Calculated properties

Compound & System & Method & Remark & Result \\
\hline
polar orthorhombic (Pca21) HfO2 with Ca on 3.12% of the cation sites and compensating vacancies on 1.56% of the O sites & stress-free, one quasi-random Hf31CaO63 cell, single domain, axis 1 the long one and 3 along the polarization as counted from fluorite & DFT-LDA & not checked against measurements & elastic constant C11 412 GPa; elastic constant C22 401 GPa; elastic constant C33 395 GPa; elastic constant C23 137 GPa; elastic constant C13 135 GPa; elastic constant C12 168 GPa \\
polar Pca2₁ phase of ZrO2 with 6.25 cat.% Ge & film orientation (111), biaxial strain -1%, alloy model: one Zr30Ge2O64 SQS, domain state: single, tensor axes: 1 = long axis, 3 = P direction from the fluorite reference & r²SCAN+rVV10 & not checked against measurements & elastic constant C11 333 GPa; elastic constant C22 374 GPa; elastic constant C33 380 GPa; elastic constant C23 131 GPa; elastic constant C13 107 GPa; elastic constant C12 131 GPa \\
wurtzite Al0.67Sc0.33N co-doped with Mg (4.17% of cation sites) and Si (4.17% of cation sites) & zero stress, one Al28Sc16Si2Mg2N48 special quasirandom structure (SQS), single-domain & DFT (PBEsol) & not checked against measurements & elastic constant C11 289 GPa; elastic constant C12 144 GPa; elastic constant C13 131 GPa; elastic constant C33 181 GPa; elastic constant C44 94 GPa \\
polar orthorhombic (Pca21) Hf0.5Zr0.5O2 & (111) film at -3% biaxial strain, one quasi-random Hf16Zr16O64 cell, single domain, axis 1 the long one and 3 along the polarization as counted from fluorite & DFT (r2SCAN) & not checked against measurements & elastic constant C11 447 GPa; elastic constant C22 426 GPa; elastic constant C33 400 GPa; elastic constant C23 143 GPa; elastic constant C13 143 GPa; elastic constant C12 189 GPa \\
polar o-ZrO2 co-doped on the cation sublattice with La (3.12%) and Ta (3.12%) & no applied stress, random alloy modelled by one Zr30LaTaO64 SQS, single-domain, axis convention: 1 the longest axis, 3 parallel to P on the fluorite-referenced branch & DFT (r2SCAN) & not checked against measurements & elastic constant C11 328 GPa; elastic constant C22 379 GPa; elastic constant C33 367 GPa; elastic constant C23 126 GPa; elastic constant C13 96 GPa; elastic constant C12 128 GPa \\
polar orthorhombic (Pca21) Hf0.5Zr0.5O2 with Al on 3.12% of the cation sites, Y on 3.12% of the cation sites and compensating vacancies on 1.56% of the O sites & stress-free, one quasi-random Hf15Zr15AlYO63 cell, single domain, axis 1 the long one and 3 along the polarization as counted from fluorite & r²SCAN+rVV10 & not checked against measurements & elastic constant C11 350 GPa; elastic constant C22 389 GPa; elastic constant C33 387 GPa; elastic constant C23 129 GPa; elastic constant C13 106 GPa; elastic constant C12 138 GPa \\
wurtzite AlN co-doped with Mg (25% of cation sites) and Ti (25% of cation sites) & zero stress, one Al24Mg12Ti12N48 special quasirandom structure (SQS), single-domain & DFT (r2SCAN) & not checked against measurements & elastic constant C11 301 GPa; elastic constant C12 134 GPa; elastic constant C13 121 GPa; elastic constant C33 214 GPa; elastic constant C44 96 GPa \\
w-GaN:Sc with Sc at 25% of cation sites & zero stress, one Ga36Sc12N48 special quasirandom structure (SQS), single-domain & DFT-LDA & not checked against measurements & elastic constant C11 303 GPa; elastic constant C12 147 GPa; elastic constant C13 125 GPa; elastic constant C33 269 GPa; elastic constant C44 79 GPa \\
polar orthorhombic (Pca21) HfO2 with La on 6.25% of the cation sites and compensating vacancies on 1.56% of the O sites & (001) film at -2% biaxial strain, one quasi-random Hf30La2O63 cell, single domain, axis 1 the long one and 3 along the polarization as counted from fluorite & DFT (r2SCAN) & not checked against measurements & elastic constant C11 420 GPa; elastic constant C22 380 GPa; elastic constant C33 411 GPa; elastic constant C23 146 GPa; elastic constant C13 135 GPa; elastic constant C12 177 GPa \\
polar orthorhombic (Pca21) ZrO2 with Er on 6.25% of the cation sites and compensating vacancies on 1.56% of the O sites & no applied stress, random alloy modelled by one Zr30Er2O63 SQS, single-domain, axis convention: 1 the longest axis, 3 parallel to P on the fluorite-referenced branch & DFT-LDA & not checked against measurements & elastic constant C11 382 GPa; elastic constant C22 382 GPa; elastic constant C33 372 GPa; elastic constant C23 133 GPa; elastic constant C13 131 GPa; elastic constant C12 164 GPa \\
polar orthorhombic (Pca21) ZrO2 with Sr on 6.25% of the cation sites and compensating vacancies on 3.12% of the O sites & film orientation (001), biaxial strain 0%, alloy model: one Zr30Sr2O62 SQS, domain state: single, tensor axes: 1 = long axis, 3 = P direction from the fluorite reference & DFT (r2SCAN) & not checked against measurements & elastic constant C11 320 GPa; elastic constant C22 334 GPa; elastic constant C33 343 GPa; elastic constant C23 112 GPa; elastic constant C13 100 GPa; elastic constant C12 124 GPa \\
wurtzite AlN with Sr on 12.5% of the cation sites and Ti on 12.5% of the cation sites & stress-free, one quasi-random Al36Sr6Ti6N48 cell, single domain & DFT (r2SCAN) & not checked against measurements & elastic constant C11 288 GPa; elastic constant C12 129 GPa; elastic constant C13 105 GPa; elastic constant C33 279 GPa; elastic constant C44 85 GPa \\
wurtzite Al0.67Sc0.33N carrying Ti on the cation sublattice at 2.08% site occupancy and C on the anion sublattice at 2.08% site occupancy & zero stress, one Al31Sc16TiCN47 special quasirandom structure (SQS), single-domain & hybrid DFT (HSE06) & not checked against measurements & elastic constant C11 314 GPa; elastic constant C12 151 GPa; elastic constant C13 134 GPa; elastic constant C33 201 GPa; elastic constant C44 107 GPa \\
polar Pca2₁ phase of Hf0.5Zr0.5O2 with 6.25 cat.% Sn & film orientation (111), biaxial strain 0%, alloy model: one Hf15Zr15Sn2O64 SQS, domain state: single, tensor axes: 1 = long axis, 3 = P direction from the fluorite reference & DFT (r2SCAN) & not checked against measurements & elastic constant C11 314 GPa; elastic constant C22 391 GPa; elastic constant C33 381 GPa; elastic constant C23 120 GPa; elastic constant C13 78 GPa; elastic constant C12 119 GPa \\
polar orthorhombic (Pca21) ZrO2 with Ca on 3.12% of the cation sites and compensating vacancies on 1.56% of the O sites & film orientation (001), biaxial strain -2%, alloy model: one Zr31CaO63 SQS, domain state: single, tensor axes: 1 = long axis, 3 = P direction from the fluorite reference & DFT (PBEsol) & not checked against measurements & elastic constant C11 408 GPa; elastic constant C22 366 GPa; elastic constant C33 389 GPa; elastic constant C23 143 GPa; elastic constant C13 137 GPa; elastic constant C12 191 GPa \\
wurtzite AlN with Mg on 2.08% of the cation sites and O on 2.08% of the anion sites & stress-free, one quasi-random Al47MgN47O cell, single domain & DFT (PBEsol) & not checked against measurements & elastic constant C11 371 GPa; elastic constant C12 135 GPa; elastic constant C13 107 GPa; elastic constant C33 344 GPa; elastic constant C44 109 GPa \\
polar o-ZrO2 co-doped on the cation sublattice with Lu (12.5%) and Ta (12.5%) & no applied stress, random alloy modelled by one Zr24Lu4Ta4O64 SQS, single-domain, axis convention: 1 the longest axis, 3 parallel to P on the fluorite-referenced branch & DFT-LDA & not checked against measurements & elastic constant C11 389 GPa; elastic constant C22 386 GPa; elastic constant C33 362 GPa; elastic constant C23 131 GPa; elastic constant C13 124 GPa; elastic constant C12 160 GPa \\
polar orthorhombic (Pca21) ZrO2 with Ga on 6.25% of the cation sites and compensating vacancies on 1.56% of the O sites & film orientation (001), biaxial strain -1%, alloy model: one Zr30Ga2O63 SQS, domain state: single, tensor axes: 1 = long axis, 3 = P direction from the fluorite reference & r²SCAN+rVV10 & not checked against measurements & elastic constant C11 360 GPa; elastic constant C22 391 GPa; elastic constant C33 404 GPa; elastic constant C23 140 GPa; elastic constant C13 112 GPa; elastic constant C12 158 GPa \\
polar orthorhombic (Pca21) Hf0.5Zr0.5O2 with Be on 3.12% of the cation sites and compensating vacancies on 1.56% of the O sites & (001) film at +2% biaxial strain, one quasi-random Zr16Hf15BeO63 cell, single domain, axis 1 the long one and 3 along the polarization as counted from fluorite & DFT (PBEsol) & not checked against measurements & elastic constant C11 250 GPa; elastic constant C22 345 GPa; elastic constant C33 329 GPa; elastic constant C23 104 GPa; elastic constant C13 74 GPa; elastic constant C12 79 GPa \\
w-AlN:Sc with Sc at 16.7% of cation sites & (0001) film, biaxial strain ε = +1%, one Al40Sc8N48 quasirandom cell, no domain walls & r²SCAN+rVV10 & not checked against measurements & elastic constant C11 340 GPa; elastic constant C12 137 GPa; elastic constant C13 123 GPa; elastic constant C33 258 GPa; elastic constant C44 116 GPa \\
oxygen-deficient ferroelectric o-phase Hf0.5Zr0.5O2 (Pca2_1), uncompensated, O-site vacancy fraction 3.12% & film orientation (111), biaxial strain -2%, alloy model: one Hf16Zr16O62 SQS, domain state: single, tensor axes: 1 = long axis, 3 = P direction from the fluorite reference & DFT (PBEsol) & not checked against measurements & elastic constant C11 409 GPa; elastic constant C22 382 GPa; elastic constant C33 330 GPa; elastic constant C23 128 GPa; elastic constant C13 131 GPa; elastic constant C12 178 GPa \\
polar orthorhombic (Pca21) HfO2 with Sr on 3.12% of the cation sites and compensating vacancies on 1.56% of the O sites & stress-free, one quasi-random Hf31SrO63 cell, single domain, axis 1 the long one and 3 along the polarization as counted from fluorite & r²SCAN+rVV10 & not checked against measurements & elastic constant C11 391 GPa; elastic constant C22 390 GPa; elastic constant C33 387 GPa; elastic constant C23 126 GPa; elastic constant C13 116 GPa; elastic constant C12 150 GPa \\
polar orthorhombic (Pca21) Hf0.5Zr0.5O2 with Ge on 6.25% of the cation sites & (001) film at -1% biaxial strain, one quasi-random Hf15Zr15Ge2O64 cell, single domain, axis 1 the long one and 3 along the polarization as counted from fluorite & DFT-LDA & not checked against measurements & elastic constant C11 403 GPa; elastic constant C22 401 GPa; elastic constant C33 408 GPa; elastic constant C23 146 GPa; elastic constant C13 130 GPa; elastic constant C12 172 GPa \\
polar o-ZrO2 co-doped on the cation sublattice with Lu (3.12%) and Nb (3.12%) & no applied stress, random alloy modelled by one Zr30LuNbO64 SQS, single-domain, axis convention: 1 the longest axis, 3 parallel to P on the fluorite-referenced branch & r²SCAN+rVV10 & not checked against measurements & elastic constant C11 368 GPa; elastic constant C22 384 GPa; elastic constant C33 370 GPa; elastic constant C23 125 GPa; elastic constant C13 107 GPa; elastic constant C12 143 GPa \\